Compound; Space group; Functional; Result
Li2NaSbBr6; No. 146; r2SCAN+rVV10; "magnitude of C_Q(Sb) 17.1 MHz; maximum antimony nuclear quadrupole resonance (NQR) frequency 5.12 MHz"
C5H5CuN6O; No. 14; r2SCAN+rVV10; "magnitude of C_Q(O) 8.52 MHz; maximum oxygen nuclear quadrupole resonance (NQR) frequency 2.46 MHz"
double perovskite CrMn2SbO6; -; r2SCAN+U; "magnitude of C_Q(Cr) 6.62 MHz; maximum chromium nuclear quadrupole resonance (NQR) frequency 3.41 MHz; V_zz at the Sb nucleus 2.95 ×10²¹ V/m²; EFG asymmetry parameter η at the Sb site 0.24; magnitude of C_Q(Sb) 38.8 MHz; maximum antimony nuclear quadrupole resonance (NQR) frequency 11.5 MHz"
Pd2Ni2TiZrHfAs4; No. 6; r²SCAN; "magnitude of C_Q(Zr) 21.1 MHz; maximum zirconium nuclear quadrupole resonance (NQR) frequency 5.86 MHz; V_zz at the Ti nucleus -1.50 ×10²¹ V/m²; EFG asymmetry parameter η at the Ti site 0.11; magnitude of C_Q(Ti) 8.96 MHz; maximum titanium nuclear quadrupole resonance (NQR) frequency 1.92 MHz"
niobium copper phosphide NbCuP2; No. 62; r²SCAN; "magnitude of C_Q(Cu) 3.65 MHz; maximum copper nuclear quadrupole resonance (NQR) frequency 2.02 MHz"
Y5InGe2; I4/mcm; r²SCAN; "magnitude of C_Q(Ge) 18.2 MHz; maximum germanium nuclear quadrupole resonance (NQR) frequency 2.89 MHz"
zirconium cobalt germanide ZrCo2Ge2; No. 139; r²SCAN; "magnitude of C_Q(Co) 16.7 MHz; maximum cobalt nuclear quadrupole resonance (NQR) frequency 3.58 MHz; V_zz at the Ge nucleus 5.75 ×10²¹ V/m²; EFG asymmetry parameter η at the Ge site 0.00; magnitude of C_Q(Ge) 27.3 MHz; maximum germanium nuclear quadrupole resonance (NQR) frequency 4.54 MHz"
PuSBr; No. 59; r2SCAN+rVV10; "magnitude of C_Q(Br) 62.1 MHz; maximum bromine nuclear quadrupole resonance (NQR) frequency 31.2 MHz"
intermetallic BaAu4Bi4; No. 137; r2SCAN+rVV10; "magnitude of C_Q(Bi) 361 MHz; maximum bismuth nuclear quadrupole resonance (NQR) frequency 59.4 MHz"
ordered Cs0.5Na0.5SnI3; No. 146; r2SCAN+rVV10; "magnitude of C_Q(Na) 0.219 MHz; maximum sodium nuclear quadrupole resonance (NQR) frequency 0.109 MHz"
potassium lead bismuth chloride KPbBiCl6; No. 163; r2SCAN+rVV10; "magnitude of C_Q(Cl) 14.7 MHz; maximum chlorine nuclear quadrupole resonance (NQR) frequency 8.40 MHz"
NaMg2RuH7; P63/mmc; r²SCAN; "magnitude of C_Q(Mg) 2.23 MHz; maximum magnesium nuclear quadrupole resonance (NQR) frequency 0.669 MHz; V_zz at the Ru nucleus 0.96 ×10²¹ V/m²; EFG asymmetry parameter η at the Ru site 0.00; magnitude of C_Q(Ru) 10.7 MHz; maximum ruthenium nuclear quadrupole resonance (NQR) frequency 3.21 MHz"
cesium thulium zinc selenide CsTmZnSe3; No. 63; r2SCAN+rVV10; "magnitude of C_Q(Zn) 10.8 MHz; maximum zinc nuclear quadrupole resonance (NQR) frequency 3.21 MHz"
LaCoSi; P4/nmm; r2SCAN+rVV10; "magnitude of C_Q(Co) 54.0 MHz; maximum cobalt nuclear quadrupole resonance (NQR) frequency 11.1 MHz; V_zz at the Si nucleus 0.85 ×10²¹ V/m²; EFG asymmetry parameter η at the Si site 0.47"
barium magnesium ruthenium oxide BaMg2Ru2O7; No. 139; r²SCAN; "magnitude of C_Q(Mg) 5.64 MHz; maximum magnesium nuclear quadrupole resonance (NQR) frequency 1.69 MHz; V_zz at the Ru nucleus -5.62 ×10²¹ V/m²; EFG asymmetry parameter η at the Ru site 0.00; magnitude of C_Q(Ru) 62.5 MHz; maximum ruthenium nuclear quadrupole resonance (NQR) frequency 18.7 MHz"
hafnium aluminum germanide Hf4AlGe; No. 97; r²SCAN; "magnitude of C_Q(Al) 11.7 MHz; maximum aluminum nuclear quadrupole resonance (NQR) frequency 3.52 MHz; V_zz at the Ge nucleus 4.78 ×10²¹ V/m²; EFG asymmetry parameter η at the Ge site 0.00; magnitude of C_Q(Ge) 22.7 MHz; maximum germanium nuclear quadrupole resonance (NQR) frequency 3.78 MHz"
RbBaNpS4; I4mm; r2SCAN+rVV10; "magnitude of C_Q(Ba) 25.6 MHz; maximum barium nuclear quadrupole resonance (NQR) frequency 12.8 MHz"
C15H16ClNO2S; No. 2; r2SCAN+rVV10; "magnitude of C_Q(S) 5.84 MHz; maximum sulfur nuclear quadrupole resonance (NQR) frequency 2.95 MHz; V_zz at the Cl nucleus 35.1 ×10²¹ V/m²; EFG asymmetry parameter η at the Cl site 0.14; magnitude of C_Q(Cl) 69.4 MHz; maximum chlorine nuclear quadrupole resonance (NQR) frequency 34.8 MHz"
Rb3HClF; No. 11; r2SCAN+rVV10; "magnitude of C_Q(Cl) 0.543 MHz; maximum chlorine nuclear quadrupole resonance (NQR) frequency 0.273 MHz; V_zz at the F nucleus -0.26 ×10²¹ V/m²; EFG asymmetry parameter η at the F site 0.63"
CoSbF5; No. 15; r2SCAN+U; "magnitude of C_Q(Sb) 412 MHz; maximum antimony nuclear quadrupole resonance (NQR) frequency 120 MHz"
lithium strontium palladium arsenide LiSr2Pd4As3; No. 115; r²SCAN; "magnitude of C_Q(Sr) 10.6 MHz; maximum strontium nuclear quadrupole resonance (NQR) frequency 1.76 MHz"
AlSbSeCl4; No. 82; r2SCAN+rVV10; "magnitude of C_Q(Sb) 216 MHz; maximum antimony nuclear quadrupole resonance (NQR) frequency 63.7 MHz; V_zz at the Se nucleus 7.87 ×10²¹ V/m²; EFG asymmetry parameter η at the Se site 0.06"
intermetallic LaMgPtAl; No. 36; r²SCAN; "magnitude of C_Q(Mg) 5.66 MHz; maximum magnesium nuclear quadrupole resonance (NQR) frequency 1.68 MHz; V_zz at the Al nucleus 1.35 ×10²¹ V/m²; EFG asymmetry parameter η at the Al site 0.49; magnitude of C_Q(Al) 4.78 MHz; maximum aluminum nuclear quadrupole resonance (NQR) frequency 1.37 MHz"
LaCrAs2; R-3m; r²SCAN; "magnitude of C_Q(Cr) 4.27 MHz; maximum chromium nuclear quadrupole resonance (NQR) frequency 2.14 MHz; V_zz at the As nucleus 1.26 ×10²¹ V/m²; EFG asymmetry parameter η at the As site 0.00; magnitude of C_Q(As) 9.49 MHz; maximum arsenic nuclear quadrupole resonance (NQR) frequency 4.74 MHz"
intermetallic CoNi; No. 164; r²SCAN; "magnitude of C_Q(Ni) 0.300 MHz; maximum nickel nuclear quadrupole resonance (NQR) frequency 0.150 MHz"
potassium sodium lithium iodide K2Na3LiI6; No. 12; r2SCAN+rVV10; "magnitude of C_Q(Li) 0.016 MHz; maximum lithium nuclear quadrupole resonance (NQR) frequency 0.008 MHz"
La3CuSiSe7; P63; r2SCAN+rVV10; "magnitude of C_Q(Cu) 37.1 MHz; maximum copper nuclear quadrupole resonance (NQR) frequency 18.6 MHz; V_zz at the Si nucleus -0.67 ×10²¹ V/m²; EFG asymmetry parameter η at the Si site 0.00"
potassium bismuth chloride KBiCl4; No. 15; r2SCAN+rVV10; "magnitude of C_Q(Bi) 76.4 MHz; maximum bismuth nuclear quadrupole resonance (NQR) frequency 12.4 MHz"
intermetallic Ba3Au4Al4; No. 217; r²SCAN; "magnitude of C_Q(Al) 2.01 MHz; maximum aluminum nuclear quadrupole resonance (NQR) frequency 0.602 MHz"
cubic ye'elimite (Ca4Al6O16S); No. 217; r²SCAN; "magnitude of C_Q(Al) 5.72 MHz; maximum aluminum nuclear quadrupole resonance (NQR) frequency 1.72 MHz; V_zz at the S nucleus 0.00 ×10²¹ V/m²"
ZrSrGe2O7; No. 5; r²SCAN; "magnitude of C_Q(Zr) 29.5 MHz; maximum zirconium nuclear quadrupole resonance (NQR) frequency 8.75 MHz; V_zz at the Ge nucleus 6.17 ×10²¹ V/m²; EFG asymmetry parameter η at the Ge site 0.86; magnitude of C_Q(Ge) 29.3 MHz; maximum germanium nuclear quadrupole resonance (NQR) frequency 4.57 MHz"
sodium scandium vanadium oxide Na4Sc3VO8; No. 166; r2SCAN+U; "magnitude of C_Q(V) 10.2 MHz; maximum vanadium nuclear quadrupole resonance (NQR) frequency 2.18 MHz"